Simulation summary

| crystal | symmetry | case | functional | remark | result | observed |
|---|---|---|---|---|---|---|
| PtCo3B2 | Fmm2 | - | DFT (r2SCAN) | - | atomic volume 9.7 Å³ per atom | - |
| RhMnAs | P-62m, No. 189 | ↑↑↓ | DFT (r2SCAN) | doubtful | E − E(FM start) 83.40 meV per Mn atom | - |
| In6WO12 | R-3 | +1.8% shear strain between [1-100] and [0001] | DFT (PBEsol) | - | mh* (harmonic average over directions) 3.470 m_e; ΔE vs. the undeformed cell 0.942 meV per atom; shearing stress 1.367 GPa | - |
| Zr2GaC | P63/mmc | - | PET-MAD-S 1.6 (machine-learned potential) | - | B0 123 GPa | - |
| C20H20S2 | P-1, No. 2 | - | rVV10 | without LO-TO splitting | top zone-centre optical mode 3096 cm-1 | - |
| Co8Fe | I4/mmm, No. 139 | - | DFT (PBEsol) | - | density of electronic states g(E) within roughly 0.2 eV on either side of the Fermi level 1.053 states/eV per atom; spin polarization ratio near the Fermi energy -69.31 %; maximum site-projected spin moment 2.542 μ_B; magnetocrystalline anisotropy energy (MAE, easy axis positive) 0.003 meV per atom; magnetocrystalline anisotropy energy density (positive for an easy axis) 0.052 MJ/m³; orbital magnetic moment μL of the most magnetic species 0.056 μ_B | - |
| Ir4CoAl5 | P4/mmm | - | SevenNet-0 (machine-learned potential) | - | stiffness matrix element C44 51.55 GPa; Poisson's ratio (Hill) 0.423; vL (polycrystal) 4.418 km/s; transverse elastic wave velocity in the polycrystal 1.613 km/s; θD from the mean sound velocity 230.2 K | - |
| YIn2ScN4 | Pmm2, No. 25 | - | hybrid DFT (HSE06) | - | density 5.504 g/cc; nearest-neighbor distance averaged over all atoms 2.143 Å; lattice parameter a 3.583 Å; b lattice parameter 7.189 Å; c-axis lattice parameter 4.914 Å; mean bond length between the In site and its 4 nearest neighbours 2.180 Å | - |
| SiCl2F3At | Cmce, No. 64 | at 0.5 GPa | OFR2 | - | calculated Eg (direct) 2.292 eV | - |
| CoNiIn12 | I4/mmm | -1.5% biaxial strain in the (110) plane | DFT (r2SCAN) | - | atomic volume 22.8 Å³ per atom | - |
| W7Ti2 | P-3m1, No. 164 | - | optPBE-vdW | - | atomic volume 16.1 Å³ per atom | - |
| TiAu2K2Se4 | C222, No. 21 | - | TASK | - | onset energy of strong light absorption (abs. coeff. 10/μm) 2.379 eV; reflectance R at λ = 589 nm 23.83 %; 589 nm refractive index 2.904; 589 nm extinction coefficient 0.094; 193 nm refractive index 1.876; 193 nm extinction coefficient 0.715 | - |
| Kr | Fm-3m | +1% biaxial strain in the (111) plane | rVV10 | - | average electron effective mass 0.43 m_e | unstrained Kr (solid, Fm-3m): electron mass = 0.5 m_e (from Wannier series of methyl iodide impurity, impurity absorption spectra) |
| Zr2HfSiC4 | P3m1, No. 156 | at 10 GPa | TASK | doubtful | mh* (harmonic average over directions) 0.926 m_e | - |
| MnPd8 | I4/mmm | -1.5% biaxial strain in the (110) plane, other dimensions held | DFT (PBEsol) | - | magnetization M 0.55 μ_B/atom | - |
| Y2SiMoO8 | I-4, No. 82 | - | hybrid DFT (HSE06) | - | calculated Eg (direct) 3.991 eV | - |
| TeSe3O | P1, No. 1 | (001) biaxial strain, ε = +1.5% | TASK | - | calculated Eg (direct) 1.803 eV | - |
| CrPt | Pmma | on the lattice of VPt | DFT (r2SCAN) | - | nearest-neighbor distance averaged over all atoms 2.652 Å; mean bond length between the Cr site and its 12 nearest neighbours 2.700 Å | - |
| MgRaSbH | P3m1, No. 156 | at the lattice parameters of RaMgAsH | DFT (r2SCAN) | - | calculated Eg (direct) 2.735 eV | - |
| Al3ScN4 | Amm2, No. 38 | Amm2-type ordering | PET-MAD-S 1.6 (machine-learned potential) | - | atomic volume 11.4 Å³ per atom | - |
| Mn3Fe3PdNi | Cmcm | - | DFT (r2SCAN) | - | density of electronic states g(E) within roughly 0.4 eV on either side of the Fermi level 0.661 states/eV per atom; spin polarization ratio near the Fermi energy -59.75 %; maximum site-projected spin moment 3.590 μ_B | - |
| In7As4Sb3 | R3 | - | SevenNet-l3i5 (machine-learned potential) | - | lowest zone-center optical phonon frequency (negative if imaginary) 41.80 cm-1 | - |
| Na2Se5 | C2/m, No. 12 | +1.5% [001]/[010] shear strain | hybrid DFT (HSE06) | - | onset energy of strong light absorption (abs. coeff. 10/μm) 2.008 eV; reflectance R at λ = 589 nm 34.95 %; 589 nm refractive index 3.795; 589 nm extinction coefficient 0.585; 193 nm refractive index 1.464; 193 nm extinction coefficient 1.485 | - |
| SnAlRu3Y | P63/mmc, No. 194 | - | MACE-MPA-0 (machine-learned potential) | - | total energy with respect to the P-6m2-ordered phase 17.99 meV per atom | - |